DFT results

Mg2Hg3Te5 in No. 119 was studied in SevenNet-l3i5 (machine-learned potential), where its single-crystal elastic constant C44 equals 16.81 GPa, its isotropic Poisson ratio (VRH) equals 0.345, its longitudinal sound velocity vl (polycrystalline) equals 2.892 km s⁻¹, its vt (polycrystal) equals 1.408 km s⁻¹ and its Debye temperature from elastic constants equals 142.4 K.

Sr2Li2SiGe in No. 99 was studied in MACE-MPA-0 (machine-learned potential), where its single-crystal elastic constant C44 equals 19.58 GPa, its isotropic Poisson ratio (VRH) equals 0.255, its longitudinal sound velocity vl (polycrystalline) equals 3.793 km s⁻¹, its vt (polycrystal) equals 2.176 km s⁻¹ and its Debye temperature from elastic constants equals 247.1 K.

GaAl3Sb3As in R3m was studied in MACE-MPA-0 (machine-learned potential), where its single-crystal elastic constant C44 equals 22.90 GPa, its isotropic Poisson ratio (VRH) equals 0.294, its Vickers hardness (empirical model) equals 3.951 GPa, its longitudinal sound velocity vl (polycrystalline) equals 4.532 km s⁻¹, its vt (polycrystal) equals 2.448 km s⁻¹ and its Debye temperature from elastic constants equals 267.6 K.

In4LiI5 in No. 166 was studied in PET-OMat-S (machine-learned potential), where its single-crystal elastic constant C44 equals 10.47 GPa, its isotropic Poisson ratio (VRH) equals 0.335, its longitudinal sound velocity vl (polycrystalline) equals 2.159 km s⁻¹, its vt (polycrystal) equals 1.077 km s⁻¹ and its Debye temperature from elastic constants equals 105.1 K.

Ga2SnSiSe2 in No. 160 was studied in r2SCAN+rVV10, where its single-crystal elastic constant C44 equals 12.98 GPa and its isotropic Poisson ratio (VRH) equals 0.255.

Within MACE-MPA-0 (machine-learned potential), Ag2Co5 in I4/mmm is found to have a single-crystal elastic constant C44 of 58.67 GPa, an isotropic Poisson ratio (VRH) of 0.346, a longitudinal sound velocity vl (polycrystalline) of 4.519 km s⁻¹, a vt (polycrystal) of 2.190 km s⁻¹ and a Debye temperature from elastic constants of 311.6 K.

Sc3Pd2Cu in No. 123 was studied in DFT-PBEsol, where its single-crystal elastic constant C44 equals 50.26 GPa, its isotropically averaged Drude plasma energy equals 5.334 eV, its in-plane Drude plasma frequency equals 5.752 eV, its c-axis Drude plasma frequency equals 4.380 eV, its orientationally averaged ρλ figure of merit equals 9.556 10⁻¹⁶ Ω m² and its (ρλ)_ab equals 8.373 10⁻¹⁶ Ω m².

AgHg2InSe4 in I-42m was studied in DFT-PBEsol, where its single-crystal elastic constant C44 equals 21.18 GPa, its isotropic Poisson ratio (VRH) equals 0.376, its longitudinal sound velocity vl (polycrystalline) equals 3.216 km s⁻¹, its vt (polycrystal) equals 1.436 km s⁻¹ and its Debye temperature from elastic constants equals 158.7 K.

TiVAlN in No. 187 was studied in PET-MAD-S 1.6 (machine-learned potential), where its single-crystal elastic constant C44 equals 128.3 GPa, its isotropic Poisson ratio (VRH) equals 0.205, its longitudinal sound velocity vl (polycrystalline) equals 7.952 km s⁻¹, its vt (polycrystal) equals 4.842 km s⁻¹ and its Debye temperature from elastic constants equals 689.4 K.

Within MACE-MPA-0 (machine-learned potential), Ti2In in No. 194 is found to have a single-crystal elastic constant C44 of 51.82 GPa, an isotropic Poisson ratio (VRH) of 0.287, a longitudinal sound velocity vl (polycrystalline) of 5.544 km s⁻¹, a vt (polycrystal) of 3.029 km s⁻¹ and a Debye temperature from elastic constants of 380.1 K.

MgLa2Y in No. 99 was studied in MACE-MPA-0 (machine-learned potential), where its single-crystal elastic constant C44 equals 31.25 GPa, its isotropic Poisson ratio (VRH) equals 0.264, its longitudinal sound velocity vl (polycrystalline) equals 3.360 km s⁻¹, its vt (polycrystal) equals 1.901 km s⁻¹ and its Debye temperature from elastic constants equals 197.0 K.

NaAg3ZrSe4 in No. 215 was studied in DFT-PBEsol, where its single-crystal elastic constant C44 equals 7.42 GPa and its longitudinal sound velocity vl (polycrystalline) equals 3.127 km s⁻¹.

Within MACE-MPA-0 (machine-learned potential), Ca2SnTe3 in No. 164 is found to have a single-crystal elastic constant C44 of 31.39 GPa, an isotropic Poisson ratio (VRH) of 0.238, a longitudinal sound velocity vl (polycrystalline) of 3.739 km s⁻¹, a vt (polycrystal) of 2.193 km s⁻¹ and a Debye temperature from elastic constants of 225.4 K.

Within DFT (LDA), Rb2In2PbSn in No. 99 is found to have a single-crystal elastic constant C44 of 7.98 GPa, an isotropic Poisson ratio (VRH) of 0.302, a longitudinal sound velocity vl (polycrystalline) of 2.500 km s⁻¹, a vt (polycrystal) of 1.330 km s⁻¹ and a Debye temperature from elastic constants of 136.8 K.

InAl4Sb5 in No. 82 was studied in PET-OMAD-S (machine-learned potential), where its single-crystal elastic constant C44 equals 34.87 GPa, its isotropic Poisson ratio (VRH) equals 0.268, its Vickers hardness (empirical model) equals 4.061 GPa, its longitudinal sound velocity vl (polycrystalline) equals 4.302 km s⁻¹, its vt (polycrystal) equals 2.420 km s⁻¹ and its Debye temperature from elastic constants equals 257.8 K.

Ti6Si2As in P-62m was studied in PET-OMAD-S (machine-learned potential), where its single-crystal elastic constant C44 equals 85.72 GPa, its isotropic Poisson ratio (VRH) equals 0.297, its longitudinal sound velocity vl (polycrystalline) equals 6.779 km s⁻¹, its vt (polycrystal) equals 3.641 km s⁻¹ and its Debye temperature from elastic constants equals 486.2 K.

Within MACE-MPA-0 (machine-learned potential), Nb3Mo4Cu in No. 139 is found to have a single-crystal elastic constant C44 of 38.93 GPa, an isotropic Poisson ratio (VRH) of 0.390, a longitudinal sound velocity vl (polycrystalline) of 5.551 km s⁻¹, a vt (polycrystal) of 2.362 km s⁻¹ and a Debye temperature from elastic constants of 312.8 K.

Within PET-OMat-S (machine-learned potential), NiTaO4 in No. 119 (remark: doubtful: it relaxed to a cell whose proportions differ from the given one's by over 8%) is found to have a single-crystal elastic constant C44 of 40.85 GPa, a maximum zone-centre phonon frequency ω_max of the modelled cell of 893.2 1/cm, an isotropic Poisson ratio (VRH) of 0.324, a longitudinal sound velocity vl (polycrystalline) of 5.665 km s⁻¹, a vt (polycrystal) of 2.894 km s⁻¹ and a Debye temperature from elastic constants of 417.5 K.

Pd5Ag2Cu in No. 139 was studied in EAM (force field), where its single-crystal elastic constant C44 equals 64.19 GPa, its isotropic Poisson ratio (VRH) equals 0.379, its longitudinal sound velocity vl (polycrystalline) equals 4.465 km s⁻¹, its vt (polycrystal) equals 1.974 km s⁻¹ and its Debye temperature from elastic constants equals 269.4 K.

Mg2Zn3O5 in R3m was studied in rigid-ion Morse (force field), where its single-crystal elastic constant C44 equals 29.97 GPa, its isotropic Poisson ratio (VRH) equals 0.385, its longitudinal sound velocity vl (polycrystalline) equals 6.364 km s⁻¹, its vt (polycrystal) equals 2.753 km s⁻¹ and its Debye temperature from elastic constants equals 406.3 K.

Within rVV10, GeInSbSe in No. 156 is found to have a single-crystal elastic constant C44 of 16.35 GPa and an isotropic Poisson ratio (VRH) of 0.276.

NiAlP in No. 216 was studied in SOGGA11, where its single-crystal elastic constant C44 equals 48.39 GPa, its isotropic Poisson ratio (VRH) equals 0.383, its longitudinal sound velocity vl (polycrystalline) equals 5.880 km s⁻¹, its vt (polycrystal) equals 2.565 km s⁻¹ and its Debye temperature from elastic constants equals 355.5 K.

Within PET-OMAD-S (machine-learned potential), TaS4 in No. 124 is found to have a single-crystal elastic constant C44 of 42.23 GPa, an isotropic Poisson ratio (VRH) of 0.174, a longitudinal sound velocity vl (polycrystalline) of 4.873 km s⁻¹, a vt (polycrystal) of 3.062 km s⁻¹ and a Debye temperature from elastic constants of 382.1 K.

Within DFT-PBEsol, BaSrAuBi in F-43m is found to have a single-crystal elastic constant C44 of 14.65 GPa, an isotropic Poisson ratio (VRH) of 0.292, a longitudinal sound velocity vl (polycrystalline) of 2.767 km s⁻¹, a vt (polycrystal) of 1.499 km s⁻¹ and a Debye temperature from elastic constants of 156.3 K.